DFT results

Formula & Symmetry & System & Method & Result \\
\hline
AlTi2Nb2N5 (aluminum titanium niobium nitride) & I4/mmm & spin-orbit: if heavy & r2SCAN meta-GGA & logarithmic average phonon frequency ω_log in r2SCAN, including any spin-orbit correction 18.6 meV; London magnetic penetration depth of the defect-free crystal 47 nm; clean-limit coherence length (r2SCAN, with any SOC correction) 23 nm; superconducting gap variation across the Fermi surface (r2SCAN, SOC-corrected where applicable) 59 %; r2SCAN λ⟨ω²⟩ with spin-orbit correction where applied 1002 meV² \\
N1 O1 Ti3 & R-3 & spin-orbit: if heavy & r2SCAN meta-GGA & logarithmic average phonon frequency ω_log in r2SCAN, including any spin-orbit correction 31.2 meV; London magnetic penetration depth of the defect-free crystal (r2SCAN plus any SOC correction) 85 nm; clean-limit coherence length (r2SCAN, with any SOC correction) 27 nm; superconducting gap variation across the Fermi surface (r2SCAN, SOC-corrected where applicable) 15 %; r2SCAN λ⟨ω²⟩ with spin-orbit correction where applied 940 meV² \\
Y2BC & C2/m & spin-orbit: if heavy & r2SCAN meta-GGA & logarithmic average phonon frequency ω_log in r2SCAN, including any spin-orbit correction 28.5 meV; r2SCAN λ⟨ω²⟩ with spin-orbit correction where applied 593 meV² \\
NaC6 (sodium carbide) & R-3m & spin-orbit: if heavy & r2SCAN meta-GGA & logarithmic average phonon frequency ω_log in r2SCAN, including any spin-orbit correction 74.1 meV; London magnetic penetration depth of the defect-free crystal (r2SCAN plus any SOC correction) 47 nm; clean-limit coherence length (r2SCAN, with any SOC correction) 28 nm; superconducting gap variation across the Fermi surface (r2SCAN, SOC-corrected where applicable) 81 %; r2SCAN λ⟨ω²⟩ with spin-orbit correction where applied 8264 meV² \\
CaYAs2 (calcium yttrium arsenide) & R-3m & spin-orbit: if heavy & r2SCAN meta-GGA & logarithmic average phonon frequency ω_log in r2SCAN, including any spin-orbit correction 13.0 meV; r2SCAN λ⟨ω²⟩ with spin-orbit correction where applied 87 meV² \\
ScNb4MoB12 & P6/mmm & spin-orbit: if heavy & r2SCAN meta-GGA & logarithmic average phonon frequency ω_log in r2SCAN, including any spin-orbit correction 16.1 meV; London magnetic penetration depth of the defect-free crystal (r2SCAN plus any SOC correction) 57 nm; clean-limit coherence length (r2SCAN, with any SOC correction) 13 nm; superconducting gap variation across the Fermi surface (r2SCAN, SOC-corrected where applicable) 61 %; r2SCAN λ⟨ω²⟩ with spin-orbit correction where applied 1463 meV² \\
Sc4Nb5C4N5 & P-3m1 & spin-orbit: if heavy & r2SCAN meta-GGA & logarithmic average phonon frequency ω_log in r2SCAN, including any spin-orbit correction 21.5 meV; London magnetic penetration depth of the defect-free crystal (r2SCAN plus any SOC correction) 71 nm; clean-limit coherence length (r2SCAN, with any SOC correction) 25 nm; superconducting gap variation across the Fermi surface (r2SCAN, SOC-corrected where applicable) 90 %; r2SCAN λ⟨ω²⟩ with spin-orbit correction where applied 1145 meV² \\
NbV2 & Fd-3m & spin-orbit: if heavy & r2SCAN meta-GGA & logarithmic average phonon frequency ω_log in r2SCAN, including any spin-orbit correction 18.4 meV; London magnetic penetration depth of the defect-free crystal (r2SCAN plus any SOC correction) 90 nm; clean-limit coherence length (r2SCAN, with any SOC correction) 5 nm; superconducting gap variation across the Fermi surface (r2SCAN, SOC-corrected where applicable) 32 %; r2SCAN λ⟨ω²⟩ with spin-orbit correction where applied 629 meV²; thermodynamic critical field μ₀H_c(T = 0 K) 526 mT \\
Mo2B & I4/m & spin-orbit: if heavy & r2SCAN meta-GGA & logarithmic average phonon frequency ω_log in r2SCAN, including any spin-orbit correction 25.1 meV; London magnetic penetration depth of the defect-free crystal (r2SCAN plus any SOC correction) 51 nm; clean-limit coherence length 39 nm; superconducting gap variation across the Fermi surface (r2SCAN, SOC-corrected where applicable) 39 %; r2SCAN λ⟨ω²⟩ with spin-orbit correction where applied 666 meV² \\
VB3 (vanadium boride) & R-3m & spin-orbit: if heavy & r2SCAN meta-GGA & logarithmic average phonon frequency ω_log in r2SCAN, including any spin-orbit correction 43.6 meV; London magnetic penetration depth of the defect-free crystal (r2SCAN plus any SOC correction) 67 nm; clean-limit coherence length (r2SCAN, with any SOC correction) 61 nm; superconducting gap variation across the Fermi surface (r2SCAN, SOC-corrected where applicable) 55 %; r2SCAN λ⟨ω²⟩ with spin-orbit correction where applied 1775 meV² \\
Li2MgB2 (lithium magnesium boride) & R-3m & spin-orbit: if heavy & r2SCAN meta-GGA & logarithmic average phonon frequency ω_log in r2SCAN, including any spin-orbit correction 45.1 meV; London magnetic penetration depth of the defect-free crystal (r2SCAN plus any SOC correction) 46 nm; clean-limit coherence length (r2SCAN, with any SOC correction) 475 nm; superconducting gap variation across the Fermi surface (r2SCAN, SOC-corrected where applicable) 260 %; r2SCAN λ⟨ω²⟩ with spin-orbit correction where applied 1706 meV² \\
MoB & Pnma & spin-orbit: if heavy & r2SCAN meta-GGA & logarithmic average phonon frequency ω_log in r2SCAN, including any spin-orbit correction 24.1 meV; London magnetic penetration depth of the defect-free crystal (r2SCAN plus any SOC correction) 45 nm; clean-limit coherence length 28 nm; superconducting gap variation across the Fermi surface (r2SCAN, SOC-corrected where applicable) 36 %; r2SCAN λ⟨ω²⟩ with spin-orbit correction where applied 998 meV² \\